{"compound": "Y4Ir3Ag", "space_group": "P4/mmm", "method": "r²SCAN", "net magnetic moment μ [Bohr magnetons per atom]": 0.0}
{"compound": "TlCdCo2Br8", "space_group": "P-1", "method": "r2SCAN+U+rVV10", "net magnetic moment μ [Bohr magnetons per atom]": 0.0}
{"compound": "V3SnN", "space_group": "Cmcm", "method": "r²SCAN", "net magnetic moment μ [Bohr magnetons per atom]": 0.0}
{"compound": "BaCu2F6", "space_group": "P21/m", "method": "r²SCAN", "net magnetic moment μ [Bohr magnetons per atom]": 0.0}
{"compound": "Ra3RhO6", "space_group": "C2/m", "method": "r²SCAN", "net magnetic moment μ [Bohr magnetons per atom]": 0.0}
{"compound": "La2Zn2Sn", "space_group": "Cmmm", "method": "r²SCAN", "net magnetic moment μ [Bohr magnetons per atom]": 0.0}
{"compound": "CuNi2Se4", "space_group": "Cmmm", "method": "r²SCAN", "net magnetic moment μ [Bohr magnetons per atom]": 0.0}
{"compound": "YCrPaO6", "space_group": "P312", "method": "r²SCAN", "net magnetic moment μ [Bohr magnetons per atom]": 0.0}
{"compound": "C13H20Br2N4Ni", "space_group": "P-1", "method": "r2SCAN+rVV10", "net magnetic moment μ [Bohr magnetons per atom]": 0.1}
{"compound": "LiEu2(CN2)Br3", "space_group": "Fd-3m", "method": "r²SCAN", "net magnetic moment μ [Bohr magnetons per atom]": 1.6}
{"compound": "SrPaCl6", "space_group": "R-3", "method": "r2SCAN+rVV10", "net magnetic moment μ [Bohr magnetons per atom]": 0.1}
{"compound": "Tl3YPu2S6", "space_group": "C2/m", "method": "r2SCAN+rVV10", "net magnetic moment μ [Bohr magnetons per atom]": 0.0}
{"compound": "Tl2MnUTe4", "space_group": "P2/m", "method": "r2SCAN+rVV10", "net magnetic moment μ [Bohr magnetons per atom]": 0.9}
{"compound": "Na3UTe4", "space_group": "P2/c", "method": "r2SCAN+rVV10", "net magnetic moment μ [Bohr magnetons per atom]": 0.0}
{"compound": "Ra3AmTa2O9", "space_group": "P-3m1", "method": "r²SCAN", "net magnetic moment μ [Bohr magnetons per atom]": 0.5}
{"compound": "Tl3AgMn2Br9", "space_group": "P-3m1", "method": "r2SCAN+U+rVV10", "net magnetic moment μ [Bohr magnetons per atom]": 0.6}